Computed values

TaBS in R$\bar{3}$m, no. 166 by r2SCAN (remark: doubtful: it includes the strain energy of another functional's geometry) => enthalpy of formation -1.01 eV per atom
Cu$_{4}$Zn$_{2}$Si$_{2}$Se$_{5}$S$_{3}$ in P1, no. 1 by HSE06 => enthalpy of formation -0.61 eV per atom
HfVN2 in P-6 by HSE06 (remark: doubtful: it includes the strain energy of another functional's geometry) => enthalpy of formation -1.17 eV per atom
HfZrMoN$_{3}$ in P$\bar{6}$m2, no. 187 by PBEsol => enthalpy of formation -1.27 eV per atom
YNiCuZn in R3m, no. 160 by SevenNet-l3i5 (machine-learned potential) => enthalpy of formation -0.34 eV per atom
In$_{3}$P$_{2}$As in P3m1, no. 156 by PBEsol => enthalpy of formation -0.19 eV per atom
MoIr$_{2}$Ga in P4/mmm, no. 123 by HSE06 (remark: doubtful: it includes the strain energy of another functional's geometry) => enthalpy of formation -0.49 eV per atom
Cu$_{2}$SiTe$_{3}$ in Imm2, no. 44 by PET-OMAD-S (machine-learned potential) => enthalpy of formation -0.02 eV per atom
MgAs2O6 in C2/m by LDA => enthalpy of formation -1.56 eV per atom
Ca$_{4}$Sc$_{6}$O$_{13}$ in I$\bar{4}$3m, no. 217 by PBEsol => enthalpy of formation -3.20 eV per atom
Ti$_{3}$NbCN$_{3}$ in P4mm, no. 99 by r2SCAN => enthalpy of formation -1.56 eV per atom
Au$_{4}$In$_{7}$Cu in P$\bar{4}$3m, no. 215 by AM05 => enthalpy of formation -0.15 eV per atom